{"compound": "gas-phase DEA reaction LuI2 + e⁻ → LuI⁻ + I", "method": "B2GP-PLYP-D3(BJ)//ωB97X-D3(BJ)", "remark": "not checked against measurements; includes a large, rough spin-orbit shift", "thermochemical threshold energy at 0 K [eV]": 2.67}
{"compound": "single gas-phase pair of neutral Co and Ta atoms", "system": "lowest electronic state found, relative to the separate atoms", "method": "scalar-relativistic CCSD(T)", "remark": "not checked against measurements; lacks spin-orbit coupling, which matters here", "interaction energy (1.6 Å apart) [eV]": 1.656}
{"compound": "clean RuAl(110)", "system": "Ta atom (in C8H24N4Ta; bonded to 4 N, and to 2 Ru and 2 Al of the surface) of reacted Ta(NMe2)5 (split into C8H24N4Ta (on Al and Ru), C2H5N (on Al and Ru) and H (on Ru)), coverage 1.00 per nm²", "method": "PBEsol ΔSCF on r2SCAN+rVV10 geometries", "remark": "not checked against measurements; other products may be lower; less sure for a transition metal in a compound", "core-level Ta 4f7/2 binding-energy shift (relative to Ta bonded to 5 N in gaseous Ta(NMe2)5, after adding the adsorbate-free surface's work function) [eV]": -0.47}
{"compound": "MoOCl2 adsorbed on Si-terminated hexagonal MoSi2(10-11)", "method": "detailed balance with unit sticking on r2SCAN+rVV10//rev-vdW-DF2", "remark": "the same calculation in rev-vdW-DF2 missed its lab check on binding energies", "log10 of the desorption rate constant in s⁻¹ (200 °C)": -26.7, "log10 of the desorption rate constant in s⁻¹ (300 °C)": -18.7, "log10 of the desorption rate constant in s⁻¹ (400 °C)": -13.2}
{"compound": "amorphous InGaZnO4 with 6.9×10¹⁴ OH/cm²", "system": "reaction O-H* + O-AlMeCl* → (O)2AlCl* + CH4 (later ligand exchange; following O-H* + AlMe2Cl → O-AlMeCl* + CH4; the grafted Al is bonded to one O and one OH of the surface), 1.16 nm² cell", "method": "ωB97M-V//r2SCAN+rVV10", "remark": "r2SCAN+rVV10 missed its lab check on barriers; one patch of a glass that a learned potential made", "activation barrier [eV]": 1.45, "reverse barrier (from the adsorbed products) [eV]": 1.08}
{"compound": "wurtzite beryllium oxide", "space_group": "P63mc, No. 186", "system": "H interstitial migration, path: the lowest for long-range travel within one plane, charge +1", "method": "HSE06", "remark": "a rival form or path lies close; not checked against measurements", "lowest principal value of the saddle's elastic dipole less the ground state's orientation average (positive if it expands the crystal) [eV]": -5.3, "middle principal value of the saddle's elastic dipole less the ground state's orientation average (positive if it expands the crystal) [eV]": -3.1, "highest principal value of the saddle's elastic dipole less the ground state's orientation average (positive if it expands the crystal) [eV]": 1.5}
{"compound": "gaseous SiEt(OMe)", "system": "name: ethyl(methoxo)silicon", "method": "r2SCAN-D4//ωB97X-D3(BJ)", "remark": "not checked against measurements", "vertical ionization energy [eV]": 7.90, "adiabatic ionization energy [eV]": 7.48, "adiabatic electron affinity [eV]": 0.39, "anion vertical detachment energy [eV]": 0.55}
{"compound": "otherwise H-covered Si(110)", "system": "reaction SiH2Cl* → SiH* + HCl(g) (elimination from an adsorbed fragment; the group's Cl leaves with one of its own H atoms) at two bonded surface atoms (Ge-SiH2Cl and Ge-H), 1.25 nm² cell", "method": "r2SCAN+rVV10", "Cl-H distance at the transition state (a bond that the reaction forms) [Å]": 1.51, "Si-Cl distance at the transition state (a bond that the reaction breaks) [Å]": 2.86, "Si-H distance at the transition state (a bond that the reaction breaks) [Å]": 1.72, "lower bound on the transition state's imaginary frequency [cm-1]": 309}